First-principles data

- orthorhombic RbMn$_2$F$_7$ (rubidium manganese fluoride) in Cmmm, orthorhombic: PBE+U formation enthalpy -2.8 eV per atom
- trigonal GaBP$_2$ in P3m1, trigonal: DFT-PBEsol formation enthalpy -0.2 eV per atom